Task: estimate the SCAN result for MoS₂ (moly disulfide) (P4₂/mnm).
Answer: average DOS within approximately ±0.2 eV of the Fermi level 0.588 states/eV per atom